Simulation summary

GW (G0W0 from HSE06) gives In4Ga2P5As [P3m1] (+3% [1-100] uniaxial strain) a calculated direct band gap of 0.950 eV.
r2SCAN+SOC predicts that Cu5Zn4Ga [P4/mmm] has a density of states within about 0.2 eV of the Fermi energy of 0.224 states/eV per atom.
MS-PBEl gives Y2Au3Si [Pmm2] (+1.5% equibiaxial strain in (100)) a density of states within about 0.2 eV of the Fermi energy of 0.432 states/eV per atom.
GGA-PBEsol gives Ti2CrIr2NiGa2 [P-4m2] a formation enthalpy of -0.6 eV atom⁻¹.
GGA-PBEsol gives NiPO4 [I41/a] (at 6 GPa) a density of states within about 0.4 eV of the Fermi energy of 0.660 states/eV per atom, a DOS spin polarization near E_F of -55.55 % and a largest local spin magnetic moment μ_spin of 1.738 μ_B.
B3PW91 gives stannite-type Cu2CdSnTe4 (+2.4% equibiaxial strain in (110)) a calculated electronic band gap of 0.7 eV.
LDA predicts that NpC6 [P4/mmm] (remark: not the ground state) has a density of states within about 0.4 eV of the Fermi energy of 0.917 states/eV per atom and a largest local spin magnetic moment μ_spin of 3.297 μ_B.
PET-OMat-S (machine-learned potential) gives ZrNbCr2Ge2 [P4mm] (remark: without LO-TO splitting) a maximum zone-center phonon frequency (no LO-TO splitting) of 298 1/cm.
r²SCAN predicts that Nb3SnC [Cmcm] (+3% (100) biaxial strain, out-of-plane dimension fixed) (remark: doubtful) has a density of states within about 0.2 eV of the Fermi energy of 0.689 states/eV per atom and a strain energy E_s of 32.37 meV atom⁻¹.
WC predicts that alpha-WB [I4_1/amd] (+3% [100] uniaxial strain) has a density of states within about 0.2 eV of the Fermi energy of 0.305 states/eV per atom.
r²SCAN predicts that Al3As2Sb [P31m] has a formation enthalpy of -0.5 eV atom⁻¹.
HSE gives Cu5Zn4In [P4/mmm] a bulk modulus of 104 GPa.
PET-OMat-S (machine-learned potential) gives HfAlPd6 [P4/mmm] an average volume per atom of 16 Å^3/atom.
PBEsol+DMFT gives SrCo4P3 [P4/mmm] (lattice fixed to that of SrRh4P3) a long-time d-shell moment in the paramagnet (maximum over sites) of 0.257 μ_B, a maximum equal-time d-shell moment of 1.453 μ_B and a quasiparticle mass renormalisation of 1.452.
GGA-PBEsol gives Sc5Ag4Sn [P4/mmm] (lattice fixed to that of Sc5Ag4Al) a bulk modulus of 100 GPa.
RPA@r2SCAN predicts that WMoS4 [Pmma] has a relative energy taking the P-6m2 atomic ordering with 0% unlike-species pairs as zero of -0.126 meV atom⁻¹.
M06-2X predicts that C4H3OsO4P [Cc] (on the lattice of C4H3FeO4P) has a calculated electronic band gap of 6.8 eV.
r2SCAN+rVV10 gives Sb4O3 [R-3m] a calculated electronic band gap of 0.0 eV.
B1WC gives CaRhO6Br [P312] (+2.4% biaxial strain in the (0001) plane) a calculated electronic band gap of 2.2 eV.
optB88-vdW predicts that Cu2HgSiO4 [Pmn2_1] has an average volume per atom of 12 Å^3/atom.
GGA-PBEsol predicts that MnPt9Au2 [P4/mmm] (+1.5% biaxial strain in the (100) plane, other dimensions held) (remark: doubtful) has a strain energy E_s of 10.64 meV atom⁻¹.
r²SCAN predicts that BaLuCuS2Se [Cmcm] (lattice fixed to that of BaLaCuS2Se) has a mean nearest-neighbor separation of 2.607 Å and an average distance from the Lu site to its 6 nearest neighbors of 2.836 Å.
MACE-MPA-0 (machine-learned potential) gives Co2B [P6_3/mmc] (remark: without LO-TO splitting) a maximum zone-center phonon frequency (no LO-TO splitting) of 616 1/cm.
PET-MAD-S 1.6 (machine-learned potential) gives In3Ga3AsN5 [Pm] a formation enthalpy of -0.2 eV atom⁻¹.
r²SCAN predicts that MnRu2Ga [R-3m] (+1.5% equibiaxial strain in (10-10)) has a c of 10.46 Å, a density of 10.05 g/cm³, a mean nearest-neighbor separation of 2.571 Å, a shortest center-to-vertex distance in the Ga coordination polyhedron of 2.571 Å, a longest Ga–neighbour distance in the first coordination sphere of 2.614 Å and an out-of-plane strain normal to (10-10) of -0.902 %.
PBEsol+D3 predicts that NaInO2 [R-3m] (-0.8% [1-100] uniaxial strain) has a strain energy E_s of 0.493 meV atom⁻¹ and a stress along the uniaxial loading direction (positive for tension) of -1.591 GPa.
HSE gives AgPd2Zn [Fm-3m] an average volume per atom of 15 Å^3/atom.
SG4 predicts that Na2SiS3 [C2/m] (remark: without LO-TO splitting) has a maximum zone-center phonon frequency (no LO-TO splitting) of 581 1/cm.
r²SCAN predicts that η-AuSn4 [Ccce] ([100], [010] shear strain component = +4.5%) (remark: doubtful) has a strain energy E_s of 1.587 meV atom⁻¹.
SevenNet-l3i5 (machine-learned potential) gives Pb2HgZn2Se5 [R3m] an average volume per atom of 31 Å^3/atom.
vdW-DF-cx gives MgAl [C2/m] a density of states within about 0.2 eV of the Fermi energy of 0.402 states/eV per atom.
r²SCAN predicts that GeSiO3 [Pm-3m] (on the lattice of GeTiO3) has a strong-absorption onset (α = 10 μm⁻¹) of 3.498 eV, a R at 589 nm of 21.36 %, an imaginary part of the refractive index at 589 nm of 0.000, an index of refraction at 193 nm of 1.948 and an imaginary part of the refractive index at 193 nm of 2.326.